Formula  Symmetry  System  Method  Result  experimental value
(010)-oriented orthorhombic YTeBr surface  Cmcm, no. 63  -  r²SCAN+D4  ionisation energy 5.78 eV  -
(100)-oriented half-Heusler LuNiSb surface  -  treated as non-magnetic  r²SCAN+rVV10  work function Φ 3.42 eV  -
CaSnO3  Pnma  -  r2SCAN  D_calc 5.55 g/cm3; energy relative to the most stable decomposition products -24 meV per atom; atomisation energy per atom 5.27 eV atom⁻¹  density = 5.572 g/cm³ (perovskite type, X-ray cell volume)
Yb3S2F4  I4/mmm  -  r2SCAN  maximum local magnetic moment 0.63 Bohr magnetons; μ_0M_s 0.17 T; abs(P(EF)) 100 %  -
monoclinic AgRhF4  P21/c, no. 14  -  r2SCAN  net magnetization 0.00 μB/atom  -
(001)-oriented tetragonal CsRu2Sb2 surface  I4/mmm, no. 139  a different cut  r²SCAN+rVV10  surface energy 0.69 J m-2  -
(110)-oriented CsCl-type RuSi surface  -  -  r2SCAN  work function Φ 4.98 eV  -
BaY2PdO5  P4/mbm  -  r2SCAN  net magnetization 0.00 μB/atom  -